Calculated properties

[r²SCAN] amorphous InGaZnO4 of low density (4.75 g/cm³), In atom (neighbours O at 2.06, 2.14, 2.14, 2.17 and 2.26 Å; nearest metal Zn at 3.20 Å; 5.04 Å from the defect) at an O vacancy (charge +1; the missing O was bonded to 1 In, 1 Ga and 1 Zn; nearest metals In at 1.7 Å, Zn at 1.9 Å, Ga at 2.7 Å, Zn at 2.9 Å and Zn at 3.6 Å) (remark: not checked against measurements; a learned potential made the glass; this method's Ga and In couplings were 30 to 70% too small in two measured radicals; the isotropic part lacks core polarization; this form is never the stable one in HSE06): isotropic ¹¹⁵In hyperfine coupling = 158 MHz, principal ¹¹⁵In hyperfine value (smallest in size) = 155 MHz, principal ¹¹⁵In hyperfine value (middle in size) = 156 MHz, principal ¹¹⁵In hyperfine value (largest in size) = 164 MHz
[LAK on r2SCAN geometries] amorphous In-Ga-Zn-O (In:Ga:Zn = 5:1:3), In atom (neighbours O at 2.14, 2.14, 2.15 and 2.16 Å; nearest metal In at 3.15 Å; 1.99 Å from the defect) with the most spin in its sphere at an O vacancy (charge +1; the missing O was bonded to 4 In; nearest metals In at 2.0 Å, In at 2.3 Å, In at 2.4 Å, In at 2.6 Å and In at 3.7 Å) (remark: not checked against measurements; a learned potential made the glass; it may ionize in a larger cell; the isotropic part lacks core polarization; this form is never the stable one in HSE06): isotropic ¹¹⁵In hyperfine coupling = 3591 MHz, principal ¹¹⁵In hyperfine value (smallest in size) = 3490 MHz, principal ¹¹⁵In hyperfine value (middle in size) = 3493 MHz, principal ¹¹⁵In hyperfine value (largest in size) = 3792 MHz